(0001) face of ruthenium with 25% of its hcp hollows filled by oxygen in a 2×2 superstructure, surface Ru atom (bonded to H and 9 Ru; 1.2 Å below the adsorbate-free surface's top heavy atom) beside intact adsorbed butanal, θ = 0.99 nm⁻²; RPBE ΔSCF on r2SCAN+rVV10 geometries (remark: its lab check passed, but had no case like this); EB(Ru 3d5/2) (EF = 0, calibrated to one experimental line): 279.59 eV; ΔBE(Ru 3d5/2) vs. the substrate peak: -0.40 eV
clean RuAl(110), surface Ru atom (bonded to 6 Al and 4 Ru, and to 3 C and Ru of the adsorbate; 0.4 Å above the adsorbate-free surface's top heavy atom) beside intact adsorbed Ru(EtCp)2, θ = 1.00 nm⁻²; PBEsol ΔSCF on r2SCAN+rVV10 geometries (remark: its lab check passed, but had no case like this; partly dissociated, with a bond stretched by over 18%; its calibration, in a metal, may not carry over; at best metastable, as a reacted form is lower); EB(Ru 3d5/2) (EF = 0, calibrated to one experimental line): 279.44 eV